## KMnCrF6 in P-31c, No. 163
r²SCAN+U shifted to the HSE06 gap results
no(589 nm): 1.46
nc(589 nm): 1.43

## CsLu2Cu3Se5 in Cmcm
r²SCAN shifted to the HSE06 gap results
refractive index n along [100] at λ = 589 nm: 2.94
real part of the refractive index for E ∥ b at 589 nm: 2.95
nc(589 nm): 3.12

## CsGdZnSe3 in Cmcm, No. 63
r²SCAN+rVV10 shifted to the HSE06 gap results
refractive index n along [100] at λ = 589 nm: 2.49
real part of the refractive index for E ∥ b at 589 nm: 2.34
nc(589 nm): 2.50

## MnGeS4 in C2/m, No. 12
r²SCAN+rVV10 shifted to the HSE06 gap results
n (λ = 589 nm, E at 7° to a): 3.45
refractive index at 589 nm for light polarized nearly perpendicular to the ab plane: 4.26
real part of the refractive index for E ∥ b at 589 nm: 4.82

## FrCrMo2O8 in P-3m1, No. 164
r²SCAN+U shifted to the HSE06 gap results
no(589 nm): 1.92
nc(589 nm): 1.90

## Cs2LaPrSe4 in P2/m, No. 10
r²SCAN+rVV10 shifted to the HSE06 gap results
n(589 nm, E ⊥ ab): 2.33
refractive index n along [100] at λ = 589 nm: 2.46
real part of the refractive index for E ∥ b at 589 nm: 2.46

## Cs3Tb2DyS6 in C2/m
r²SCAN+rVV10 shifted to the HSE06 gap results
n(589 nm, E ⊥ ab): 2.23
refractive index n along [100] at λ = 589 nm: 2.31
real part of the refractive index for E ∥ b at 589 nm: 2.31

## TaMo2O6 in P42nm
r²SCAN+U shifted to the HSE06 gap results
no(589 nm): 1.80
nc(589 nm): 2.55